Calculated properties

When the electron-attachment-induced cleavage of vapor-phase HCS into neutral CH and the atomic sulfur anion is calculated with r2SCAN-D4//ωB97X-D3(BJ) (remark: not checked against measurements), the thermodynamic energy threshold E_thr at 0 K is 4.17 eV.
When the gas-phase dissociative ionization e⁻ + CoF3 → CoF2⁺ + F + 2 e⁻ is calculated with r2SCAN-D4//ωB97X-D3(BJ) (remark: not checked against measurements), the thermodynamic energy threshold E_thr at 0 K is 14.20 eV.
When the gas-phase dissociative ionization e⁻ + ZrCl3(OtBu) → ZrCl2(OtBu)⁺ + Cl + 2 e⁻ is calculated with PBE0-D3(BJ)//ωB97X-D3(BJ) (remark: not checked against measurements), the thermodynamic energy threshold E_thr at 0 K is 11.88 eV.
We ran ωB97M-V//ωB97X-D3(BJ) on the gas-phase dissociative electron attachment e⁻ + Mo(MeCp) → Mo + MeCp⁻ (remark: not checked against measurements) and found that its thermodynamic energy threshold E_thr at 0 K is 0.63 eV.
We ran ωB97M-V//ωB97X-D3(BJ) on the electron-attachment-induced cleavage of vapor-phase InH3(AsH3) into neutral InH2(AsH3) and the atomic hydrogen anion (remark: not checked against measurements) and found that its thermodynamic energy threshold E_thr at 0 K is 2.36 eV.
When the gas-phase dissociative electron attachment e⁻ + InH2(NHMe) → InH2 + NHMe⁻ is calculated with PBE0-D3(BJ)//ωB97X-D3(BJ) (remark: not checked against measurements), the thermodynamic energy threshold E_thr at 0 K is 2.55 eV.
We ran CCSD(T)//ωB97X-D3(BJ) on the electron-attachment-induced cleavage of vapor-phase BBrI into neutral BBr and the atomic iodine anion (remark: not checked against measurements) and found that its thermodynamic energy threshold E_thr at 0 K is -1.13 eV.
When the gas-phase dissociative ionization e⁻ + BCl2(acac) → BCl(acac) + Cl⁺ + 2 e⁻ (acac: acetylacetonato) is calculated with ωB97M-V//ωB97X-D3(BJ) (remark: not checked against measurements), the thermodynamic energy threshold E_thr at 0 K is 16.36 eV.
When Br⁺ fragment ion production via e⁻ + MoCl4Br → MoCl4 + Br⁺ + 2e⁻ in the gas phase is calculated with B2GP-PLYP-D3(BJ)//ωB97X-D3(BJ) (remark: not checked against measurements), the thermodynamic energy threshold E_thr at 0 K is 13.18 eV.
We ran PBE0-D3(BJ)//ωB97X-D3(BJ) on the gas-phase ion-pair formation e⁻ + BCl2(OPh) → BCl(OPh)⁺ + Cl⁻ + e⁻ (remark: not checked against measurements) and found that its thermodynamic energy threshold E_thr at 0 K is 8.15 eV.
When the gas-phase electron-impact dissociative ionization e + HfF3Cl → HfF3⁺ + Cl + 2e is calculated with ωB97M-V//ωB97X-D3(BJ) (remark: not checked against measurements), the thermodynamic energy threshold E_thr at 0 K is 13.33 eV.
We ran CCSD(T)//ωB97X-D3(BJ) on the gas-phase dissociative electron attachment e⁻ + AlMe3(SMe2) → AlMe2(SMe2)⁻ + CH3 (remark: not checked against measurements; a ground state's spin is unsure) and found that its thermodynamic energy threshold E_thr at 0 K is 3.13 eV.
When the electron-induced dipolar dissociation of gaseous SiCl2I2 into Cl⁻ and SiClI2⁺ is calculated with CCSD(T)//ωB97X-D3(BJ) (remark: not checked against measurements), the thermodynamic energy threshold E_thr at 0 K is 8.24 eV.
We ran PBE0-D3(BJ)//ωB97X-D3(BJ) on the electron-induced ionization and fragmentation of an isolated Mg(OAc) molecule into atomic magnesium and a rearranged OAc⁺ ion (2 outgoing electrons) (remark: not checked against measurements) and found that its thermodynamic energy threshold E_thr at 0 K is 11.40 eV.
We ran B2GP-PLYP-D3(BJ)//ωB97X-D3(BJ) on the gas-phase dissociative ionization e⁻ + GeMe3Et → GeMe2Et⁺ + CH3 + 2 e⁻ (remark: not checked against measurements) and found that its thermodynamic energy threshold E_thr at 0 K is 9.56 eV.
When the gas-phase dissociative electron attachment e⁻ + ZrCl2(OEt) → ZrCl(OEt)⁻ + Cl is calculated with CCSD(T)//ωB97X-D3(BJ) (remark: not checked against measurements), the thermodynamic energy threshold E_thr at 0 K is 4.24 eV.
We ran PBE0-D3(BJ)//ωB97X-D3(BJ) on the electron-attachment-induced cleavage of vapor-phase CClBrI into neutral CBrI and the atomic chlorine anion (remark: not checked against measurements) and found that its thermodynamic energy threshold E_thr at 0 K is -0.28 eV.
When the gas-phase dissociative ionization e⁻ + Sn(OH)(dmap) → Sn(OH)⁺ + dmap + 2 e⁻ (dmap: 1-dimethylamino-2-propoxo) is calculated with B2GP-PLYP-D3(BJ)//ωB97X-D3(BJ) (remark: not checked against measurements), the thermodynamic energy threshold E_thr at 0 K is 11.04 eV.
We ran CCSD(T)//ωB97X-D3(BJ) on the gas-phase dissociative ionization e⁻ + RuCpCl → RuCl⁺ + Cp + 2 e⁻ (remark: not checked against measurements; some of this molecule's thresholds have a large triples correction) and found that its thermodynamic energy threshold E_thr at 0 K is 12.96 eV.
When the electron-induced dipolar dissociation of gaseous CClBr2I into Cl⁻ and CBr2I⁺ is calculated with B2GP-PLYP-D3(BJ)//ωB97X-D3(BJ) (remark: not checked against measurements), the thermodynamic energy threshold E_thr at 0 K is 6.90 eV.
We ran r2SCAN-D4//ωB97X-D3(BJ) on the gas-phase dissociative electron attachment e⁻ + Mo(O)EtCl → MoEtCl⁻ (rearranged) + O (remark: not checked against measurements; a ground state's spin is unsure) and found that its thermodynamic energy threshold E_thr at 0 K is 5.31 eV.
When the gas-phase dissociative ionization e⁻ + AlMe2 → AlMe + CH3⁺ + 2 e⁻ is calculated with r2SCAN-D4//ωB97X-D3(BJ) (remark: not checked against measurements), the thermodynamic energy threshold E_thr at 0 K is 12.15 eV.
When the gas-phase electron-impact dissociative ionization e + SbOBr2 → SbBr2⁺ + O + 2e is calculated with PBE0-D3(BJ)//ωB97X-D3(BJ) (remark: not checked against measurements), the thermodynamic energy threshold E_thr at 0 K is 10.99 eV.
We ran PBE0-D3(BJ)//ωB97X-D3(BJ) on the gas-phase dissociative ionization e⁻ + Ni(CO)2 → Ni(CO)⁺ + CO + 2 e⁻ (remark: not checked against measurements) and found that its thermodynamic energy threshold E_thr at 0 K is 9.27 eV.